Calculated properties

Task: estimate the r²SCAN+rVV10 result for a Cl atom (in Cl2MoO2; bonded to Mo; one of 2 alike) of reacted MoO2Cl2 (turned into BrCl2MoO2 (with Br from the slab, on Si)) on Br-covered Si(100)-p(2×1) with all dimers doubly occupied (one Br per dimer Si) (θ = 0.85 nm⁻²) (remark: other products may be lower).
Answer: length of the Cl–Mo bond 2.30 Å and height z (z = 0 at the top heavy atom of the adsorbate-free surface) 2.2 Å